Simulation summary

compound; system; theory; remark; result
O₂Ge-back-bonded Ge dangling bond near the GeO₂/Ge(001) interface of model 2; 1.1 Å into the amorphous GeO2 from interface 1, total charge 0, reaction: Ge• + NH3 → Ge-NH2 + H; RPBE + transition-state theory with a kT/h prefactor; "one path at one site in one model; the bonds that change differ from those named; the released atom ends up bonded, not free; a carrier stays in the bands, so the reacting atoms have another charge; not checked against measurements"; "lg(kf/s⁻¹), ZPE-corrected, at 125 °C -3.9; lg(kf/s⁻¹), ZPE-corrected, at 400 °C 3.2; base-10 logarithm of the reverse rate constant (s⁻¹) including zero-point energy at 125 °C 1.8; base-10 logarithm of the reverse rate constant (s⁻¹) including zero-point energy at 400 °C 6.6"
unbroken Si-O bond near the SiO₂-on-Si(001) interface; 0.5 Å into the Si from interface 1, total charge 0, reaction: Si-O + H2O → Si-OH + H-O; r2SCAN+rVV10 + transition-state theory with a kT/h prefactor; "one path at one site in one model; not checked against measurements"; "lg(kf/s⁻¹), ZPE-corrected, at 125 °C -5.0; lg(kf/s⁻¹), ZPE-corrected, at 400 °C 2.5; base-10 logarithm of the reverse rate constant (s⁻¹) including zero-point energy at 125 °C 4.2; base-10 logarithm of the reverse rate constant (s⁻¹) including zero-point energy at 400 °C 8.0"
a Si dangling bond (backed by two O and one Si) near the interface of SiO2 on Si0.75Ge0.25(110) strained to Si; 1.4 Å into the amorphous SiO2 from interface 1, total charge 0, reaction: Si-Cl + H2O → Si-OH + HCl; r2SCAN + transition-state theory with a kT/h prefactor; "one path at one site in one model; a higher saddle may be missing; not checked against measurements"; "lg(kf/s⁻¹), ZPE-corrected, at 125 °C -0.2; lg(kf/s⁻¹), ZPE-corrected, at 400 °C 5.4; base-10 logarithm of the reverse rate constant (s⁻¹) including zero-point energy at 125 °C -1.9; base-10 logarithm of the reverse rate constant (s⁻¹) including zero-point energy at 400 °C 4.4"
O vacancy close to the Si(001)/HfO₂ interface; 2.7 Å into the amorphous HfO2 from interface 1, the upper (001) face of Si against HfO2, total charge +1, reaction: H in the O vacancy → the vacancy + H on a nearby anion; r2SCAN + transition-state theory with a kT/h prefactor; "one path at one site in one model; not checked against measurements"; "lg(kf/s⁻¹), ZPE-corrected, at 125 °C -21.1; lg(kf/s⁻¹), ZPE-corrected, at 400 °C -6.9; base-10 logarithm of the reverse rate constant (s⁻¹) including zero-point energy at 125 °C 4.7; base-10 logarithm of the reverse rate constant (s⁻¹) including zero-point energy at 400 °C 8.3"
a Ge dangling bond (backed by two Si and one Ge) near the interface of SiO2 on relaxed Si0.5Ge0.5(001); 0.5 Å into the Si0.5Ge0.5 from interface 2, total charge 0, reaction: Ge• + HCl → Ge-Cl + H; LC-ωPBE + transition-state theory with a kT/h prefactor; "one path at one site in one model; a route with other bond changes is lower; the released atom ends up bonded, not free; not checked against measurements"; "lg(kf/s⁻¹), ZPE-corrected, at 125 °C 0.5; lg(kf/s⁻¹), ZPE-corrected, at 400 °C 5.8; base-10 logarithm of the reverse rate constant (s⁻¹) including zero-point energy at 125 °C -6.6; base-10 logarithm of the reverse rate constant (s⁻¹) including zero-point energy at 400 °C 1.6"
V_O near an interface of HfO₂/SiO₂/Si(001); 0.3 Å into the Si from interface 1, the upper (001) face of Si against SiO2, total charge 0, reaction: Si-Si + NH3 → Si-NH2 + H-Si; HSE06 + transition-state theory with a kT/h prefactor; "one path at one site in one model; the molecule starts bonded to another atom; not checked against measurements"; "lg(kf/s⁻¹), ZPE-corrected, at 125 °C -33.7; lg(kf/s⁻¹), ZPE-corrected, at 400 °C -14.4"